Computed values

## gaseous SOF2⁻, doublet, anion of: thionyl fluoride
ωB97X-D3(BJ) results
internuclear separation R(S–O): 1.470 angstrom
central atom–ligand distance d(S–F): 1.848 angstrom
∠F–S–F: 167 deg
angle subtended at S by F and O: 97 deg

## gaseous SO2Cl, name: chlorodioxosulfur
ωB97X-D3(BJ) results
central atom–ligand distance d(S–O): 1.434 angstrom
internuclear separation R(S–Cl): 2.063 angstrom
angle subtended at S by Cl and O: 108 deg
∠O–S–O: 122 deg